Q: What does r2SCAN+rVV10 give for Bernal-stacked bilayer BN in the parallel Ab Bc configuration (under a vertical pressure of 2 GPa, sites lettered from the bottom, anions in capitals) (remark: not checked against measurements)?
A: The distance from the top atomic plane of the lower layer to the bottom atomic plane of the upper layer is 3.146 angstrom, the potential step ΔV (upper minus lower vacuum) is 166.7 mV, the interlayer shear phonon frequency with the layers treated as rigid is 45.0 cm⁻¹, the rigid-layer breathing mode frequency is 114.3 cm⁻¹, the interlayer electrostatic potential difference (top minus bottom, averaged over each layer's atoms) is 162.5 mV and the transferred electron density Δn (bottom layer → top layer) is -4.57 ×10¹² cm⁻².